Calculations on C–O bond cleavage in chemisorbed CO, leaving C and O adatoms on Mo(110) with harmonic transition-state theory on r2SCAN+rVV10//rev-vdW-DF2 (remark: the same calculation in rev-vdW-DF2 missed its lab check on barriers) yield a log10 of the forward rate constant in s⁻¹ at 200 °C of 3.1, a log10 of the forward rate constant in s⁻¹ at 300 °C of 4.7, a log10 of the forward rate constant in s⁻¹ at 400 °C of 5.8, a common logarithm of the rate constant of the back reaction in s⁻¹ per site, at 300 °C and unit coverages of -11.0 and a log10 γ at 300 °C, γ = reaction probability per gas-surface collision of 0.0.
Calculations on the reaction Ni(iPr-amd)* → Ni(CH3CH(CH2)NC(CH3)NCH(CH3)CH3)* + H* on Al/Ni-terminated NiAl(110) (iPr-amd: N,N'-diisopropylacetamidinate) with harmonic transition-state theory on RPBE//rev-vdW-DF2 (remark: the barrier may be too low, as DFT didn't follow the whole path) yield a log10 of the forward rate constant in s⁻¹ at 200 °C of 4.8, a log10 of the forward rate constant in s⁻¹ at 300 °C of 6.1, a log10 of the forward rate constant in s⁻¹ at 400 °C of 7.1 and a common logarithm of the rate constant of the back reaction in s⁻¹ per site, at 300 °C and unit coverages of 13.1.
Calculations on SiH3N(C(CH3)(NCH(CH3)2))(CH(CH3)2)* dissociation on Si-terminated NiSi2(111) (forming SiH2N(C(CH3)(NCH(CH3)2))(CH(CH3)2)* + H*) with harmonic transition-state theory on RPBE//rev-vdW-DF2 (remark: the reactant is unbound in this method, so this means little) yield a log10 of the forward rate constant in s⁻¹ at 200 °C of -4.4, a log10 of the forward rate constant in s⁻¹ at 300 °C of -1.8 and a log10 of the forward rate constant in s⁻¹ at 400 °C of 0.0.
Calculations on the surface reaction Al(C2H5)Cl_ads → AlCl_ads + C2H5_ads on Al3Ta(110), Al termination with harmonic transition-state theory on rev-vdW-DF2 (remark: this method missed its lab check on barriers; no saddle, and the path may rise further) yield a log10 of the forward rate constant in s⁻¹ at 200 °C of 6.4, a log10 of the forward rate constant in s⁻¹ at 300 °C of 7.5, a log10 of the forward rate constant in s⁻¹ at 400 °C of 8.2 and a common logarithm of the rate constant of the back reaction in s⁻¹ per site, at 300 °C and unit coverages of 12.8.
Calculations on the reaction Ru(C6H6)(chd)* → Ru(cyclo[CH2CHCHCHCHCH])(C6H6)* + H* on Ru(0001) precovered with 7.5 NH per nm² (1.59 nm² cell, chd: 1,3-cyclohexadiene) with harmonic transition-state theory on optB88-vdW//rev-vdW-DF2 (remark: the same calculation in rev-vdW-DF2 missed its lab check on clean surfaces' barriers; may be too fast, as any rise to the separated fragments isn't counted) yield a log10 of the forward rate constant in s⁻¹ at 200 °C of 3.4, a log10 of the forward rate constant in s⁻¹ at 300 °C of 5.0 and a log10 of the forward rate constant in s⁻¹ at 400 °C of 6.1.
Calculations on the reaction N2H4* → 2 NH2* on Rh(111) precovered with 4.0 Cl per nm² (1.01 nm² cell) with harmonic transition-state theory on rev-vdW-DF2 (remark: this method missed its lab check on clean surfaces' barriers) yield a log10 of the forward rate constant in s⁻¹ at 200 °C of 9.3, a log10 of the forward rate constant in s⁻¹ at 300 °C of 10.0, a log10 of the forward rate constant in s⁻¹ at 400 °C of 10.5 and a common logarithm of the rate constant of the back reaction in s⁻¹ per site, at 300 °C and unit coverages of 0.4.
With harmonic transition-state theory on r2SCAN+rVV10//rev-vdW-DF2, we obtain for the reaction CH2NCH* → CH2N* + CH* on Si-terminated TaSi2(10-12) (remark: the same calculation in rev-vdW-DF2 missed its lab check on barriers; the surface itself rearranges; the barrier may be far too high, as the path may not begin at the reactant's lowest pose) a log10 of the forward rate constant in s⁻¹ at 200 °C of 2.7, a log10 of the forward rate constant in s⁻¹ at 300 °C of 4.6, a log10 of the forward rate constant in s⁻¹ at 400 °C of 5.9 and a common logarithm of the rate constant of the back reaction in s⁻¹ per site, at 300 °C and unit coverages of -2.8.
Calculations on the reaction AlClF2* → AlClF* + F* on Al/Co-terminated CoAl(110) with harmonic transition-state theory on RPBE//rev-vdW-DF2 yield a log10 of the forward rate constant in s⁻¹ at 200 °C of 5.6, a log10 of the forward rate constant in s⁻¹ at 300 °C of 6.9, a log10 of the forward rate constant in s⁻¹ at 400 °C of 7.8, a common logarithm of the rate constant of the back reaction in s⁻¹ per site, at 300 °C and unit coverages of 11.5 and a log10 γ at 300 °C, γ = reaction probability per gas-surface collision of -0.6.
Calculations on WF5* dissociation to WF4* + F* at the (110) surface of tungsten with harmonic transition-state theory on optB88-vdW//rev-vdW-DF2 (remark: the same calculation in rev-vdW-DF2 missed its lab check on barriers; the saddle is mainly another motion than the bond's breaking) yield a log10 of the forward rate constant in s⁻¹ at 200 °C of 9.3, a log10 of the forward rate constant in s⁻¹ at 300 °C of 9.9, a log10 of the forward rate constant in s⁻¹ at 400 °C of 10.2 and a common logarithm of the rate constant of the back reaction in s⁻¹ per site, at 300 °C and unit coverages of 4.4.
Calculations on the surface reaction Hf(NH2)I_ads → Hf(NH)I_ads + H_ads on HfN(100), Hf/N termination with harmonic transition-state theory on rev-vdW-DF2 (remark: this method missed its lab check on barriers; the program warned about an electronic state; the barrier may be too low, as DFT didn't follow the whole path) yield a log10 of the forward rate constant in s⁻¹ at 200 °C of 6.2, a log10 of the forward rate constant in s⁻¹ at 300 °C of 7.3, a log10 of the forward rate constant in s⁻¹ at 400 °C of 8.2 and a common logarithm of the rate constant of the back reaction in s⁻¹ per site, at 300 °C and unit coverages of 3.0.
With harmonic transition-state theory on rev-vdW-DF2, we obtain for the dissociation of CH3CHCH* into CH3CCH* and H* on Si-terminated hexagonal MoSi2(10-11) (remark: this method missed its lab check on barriers) a log10 of the forward rate constant in s⁻¹ at 200 °C of 6.5, a log10 of the forward rate constant in s⁻¹ at 300 °C of 7.6, a log10 of the forward rate constant in s⁻¹ at 400 °C of 8.3 and a common logarithm of the rate constant of the back reaction in s⁻¹ per site, at 300 °C and unit coverages of 5.2.
Calculations on the splitting of CH2NH* into CH2* and NH* on the silicon-terminated (021) face of ZrSi2 (c the shortest axis, b the longest) with harmonic transition-state theory on rev-vdW-DF2 (remark: this method missed its lab check on barriers) yield a log10 of the forward rate constant in s⁻¹ at 200 °C of 5.3, a log10 of the forward rate constant in s⁻¹ at 300 °C of 6.7, a log10 of the forward rate constant in s⁻¹ at 400 °C of 7.8, a common logarithm of the rate constant of the back reaction in s⁻¹ per site, at 300 °C and unit coverages of -3.2 and a log10 γ at 300 °C, γ = reaction probability per gas-surface collision of 0.0.